According to RPBE, a vacant silicon site (Va_Si) in Mo5Si3 in I4/mcm (remark: the same calculation in r2SCAN missed its lab check on diffusion in compounds) has a migration barrier (along c) of 0.85 eV and an activation energy of diffusion, formation plus migration (along c, stoichiometric crystal at 300 °C) of 2.17 eV.

According to PBEsol on r²SCAN geometries, diffusion of interstitial gallium in NiSi in Pnma (b is the shortest and c the longest lattice vector) (remark: not checked against measurements) has a migration barrier (along [010]) of 1.38 eV, a migration barrier (within the (100) plane) of 1.80 eV, a migration barrier (in all three dimensions) of 1.81 eV and a solution energy at the highest saddle (against bulk Ga) of 4.02 eV.

At the RPBE level, diffusion of the Al self-interstitial along the Σ9 (221)[1-10] symmetric tilt grain boundary in CsCl-type NiAl (remark: not checked against measurements; the defect's lowest form includes an antisite, and might come apart) shows a migration barrier (along [1-10]) of 0.94 eV, a migration barrier (along [11-4]) of 1.96 eV, a migration barrier in the easiest direction minus the bulk's of 0.65 eV and a migration barrier in the easiest direction minus the bulk's, plus the segregation energy of -3.91 eV.

According to PBEsol, diffusion of the Ga_Al-Va_Al complex in corundum (Al2O3) (path: the lowest for long-range travel, charge -3) (remark: not checked against measurements) has a migration barrier of 2.28 eV.

At the RPBE level, an adsorbed Ca atom on the mixed Ca/Si termination of R-3m CaSi2(10-11) (ideal bulk truncation, energetically most favorable termination) (remark: the same calculation in r2SCAN missed its lab check on pure metals' adatoms; uses lower magnetic states in which it wasn't relaxed; this ideal face wouldn't be stable in equilibrium) shows a migration barrier (along [010]) of 0.99 eV and an activation energy of diffusion, formation plus migration (along [010], stoichiometric crystal at 300 °C) of 1.46 eV.

According to PBEsol on r²SCAN geometries, diffusion of interstitial aluminum in N3Ta4 in I4/mmm (ordered alloy) (remark: not checked against measurements) has a migration barrier (within the (001) plane) of 3.26 eV, a upper bound on the migration barrier (in all three dimensions) of 4.49 eV and a solution energy at the highest saddle (against bulk Al) of 9.03 eV.

At the r2SCAN level, interstitial Hf in Hf2Si in I4/mcm (remark: this method missed its lab check on diffusion in compounds; a lower path may exist) shows a migration barrier (in the basal plane) of 0.26 eV, an activation energy of diffusion, formation plus migration (in the basal plane, stoichiometric crystal at 300 °C) of 7.87 eV, a migration barrier (along c) of 0.59 eV and an activation energy of diffusion, formation plus migration (along c, stoichiometric crystal at 300 °C) of 8.19 eV.

According to PBEsol, diffusion of the Al vacancy along the coincidence interface of RuAl(110) with Si-terminated 3C-SiC(111) (commensurate 13:20 interface supercell, rotated 16.1°, SiC strained 0.8%/-1.3%) (remark: the same calculation in r2SCAN missed its lab check; an idealized interface) has a migration barrier (along [001]) of 2.79 eV and a migration barrier (along [1-10]) of 2.79 eV.

At the optB86b-vdW on r²SCAN geometries level, diffusion of interstitial tungsten in CMo2 in Pbcn (b > c > a) (remark: not checked against measurements; a lower path may be missing) shows a migration barrier (within the (001) plane) of 1.05 eV, a migration barrier (in all three dimensions) of 1.09 eV, a solution energy at the highest saddle (against bulk W) of 6.86 eV and a migration barrier as a true interstitial, never resting on a host atom's site of 0.80 eV.

According to RPBE on r²SCAN geometries, tin diffusion via vacancies in MoSi2 in I4/mmm (Si-site substitutional–vacancy pair, vacancy also on the Si site) (remark: not checked against measurements; activation energies built on it missed their lab check) has a migration barrier (within the (001) plane) of 0.79 eV, a upper bound on the migration barrier (in all three dimensions) of 1.63 eV and a top of the highest hop in which the guest moves (above the lowest guest-vacancy pair) of 0.45 eV.

According to r2SCAN, Sn migration by the interstitial mechanism in beta-Si3N4 in P63/m (path: the lowest for long-range travel along one line, charge +2) (remark: not checked against measurements) has a migration barrier of 0.08 eV, a migration volume (positive if pressure raises the barrier) of 0.2 Å³, a slope of the migration barrier with tensile biaxial strain in the (001) plane of -11 meV/% and a slope of the migration barrier with tensile strain under uniaxial stress along [100] of -3 meV/%.

According to PBEsol, diffusion of the Y_Ga-Va_Ga complex in GaN (path: the lowest for long-range travel within one plane, charge -3) (remark: not checked against measurements) has a migration barrier of 2.38 eV.

According to RPBE on r²SCAN geometries, copper diffusion via vacancies in Si3Ti5 in P63/mcm (Ti-site substitutional–vacancy pair, vacancy also on the Ti site) (remark: not checked against measurements; activation energies built on it missed their lab check) has a migration barrier (along [001]) of 2.31 eV, a upper bound on the migration barrier (in all three dimensions) of 2.45 eV and a top of the highest hop in which the guest moves (above the lowest guest-vacancy pair) of 1.18 eV.

At the r2SCAN level, diffusion of interstitial ruthenium in Nb in Im-3m (remark: not checked against measurements; activation energies built on it missed their lab check) shows a migration barrier (in all three dimensions) of 0.12 eV.

At the RPBE level, the Zr adatom on ZrAl(001) (CrB-type, Al/Zr-terminated) (ideal bulk-truncated surface) (remark: the same calculation in r2SCAN missed its lab check on pure metals' adatoms; its lowest form is Zr on Al's site plus Al adatom; uses lower magnetic states in which it wasn't relaxed; this ideal face wouldn't be stable in equilibrium) shows a migration barrier (along [100]) of 1.65 eV and a saddle-point energy relative to the unreconstructed defect (along [100]) of 0.69 eV.

At the PBEsol level, the Ti adatom on Si/Ti-terminated FeB-type TiSi(110) (ideal cut) (remark: the same calculation in r2SCAN missed its lab check on pure metals' adatoms; uses lower magnetic states in which it wasn't relaxed; another, rearranged cut of this plane is lower; this ideal face wouldn't be stable in equilibrium) shows a migration barrier (along [001]) of 1.52 eV and an activation energy of diffusion, formation plus migration (along [001], stoichiometric crystal at 300 °C) of 2.42 eV.

At the RPBE level, the Si adatom on HfSi(001) (FeB-type, Hf/Si-terminated) (ideal bulk truncation, energetically most favorable termination) (remark: the same calculation in r2SCAN missed its lab check on pure metals' adatoms; a lower path may exist; this ideal face wouldn't be stable in equilibrium) shows a migration barrier (across [010]) of 1.67 eV.

At the PBEsol level, the Cu vacancy on the Al/Cu-terminated (100) surface of C2/m CuAl (ideal truncation of the bulk, most favorable termination, lattice angle β = 125°) (remark: the same calculation in r2SCAN missed its lab check on pure metals' adatoms; this ideal face wouldn't be stable in equilibrium) shows a migration barrier (along [0-10]) of 0.98 eV.

According to PBEsol, diffusion of the Pd_Ti-Va_Ti complex in NTi (path: the lowest for long-range travel) (remark: not checked against measurements) has a migration barrier of 3.02 eV.

According to r2SCAN, diffusion of interstitial magnesium in C in Fd-3m (path: the lowest for long-range travel, charge +2) has a migration barrier of 2.03 eV.

According to r2SCAN, diffusion of the O self-interstitial in bulk monoclinic ZrO2 (charge -2) (remark: not checked against measurements; no finite-size charge correction) has a migration barrier of 0.20 eV.

At the r2SCAN level, ruthenium diffusion via vacancies in MoP in P-6m2 (Mo-site substitutional–vacancy pair, vacancy also on the Mo site) (remark: not checked against measurements; a structure wasn't relaxed in its final electronic state; a saddle isn't fully relaxed; activation energies built on it missed their lab check) shows a migration barrier (within the (001) plane) of 3.90 eV, a upper bound on the migration barrier (in all three dimensions) of 5.45 eV and a top of the highest hop in which the guest moves (above the lowest guest-vacancy pair) of 2.70 eV.

At the r2SCAN level, a vacancy on the Al sublattice at the Al-terminated (101) facet of D0_22-ordered Al3Hf (ideal bulk truncation, energetically most favorable termination) (remark: this method missed its lab check on pure metals' adatoms) shows a migration barrier (along [010]) of 0.55 eV, an activation energy of diffusion, formation plus migration (along [010], stoichiometric crystal at 300 °C) of 0.72 eV, a migration barrier (across [010]) of 0.81 eV and an activation energy of diffusion, formation plus migration (across [010], stoichiometric crystal at 300 °C) of 0.99 eV.

At the PBEsol level, an adsorbed silicon atom on the Si-terminated surface of (10-10)-oriented C40 NbSi2 (most stable rearrangement of the surface atoms found with 1×1 periodicity) (remark: the same calculation in r2SCAN missed its lab check on pure metals' adatoms) shows a migration barrier (along [010]) of 1.10 eV and a migration barrier (across [010]) of 1.05 eV.